Calculated properties

formula; space group; functional; theoretical band gap [eV]
monoclinic Mo2HfO8; C2/c, monoclinic; HSE06; 4.38
Na2MgZnP2 (sodium magnesium zinc phosphide); Pna21, orthorhombic; r2SCAN; 1.91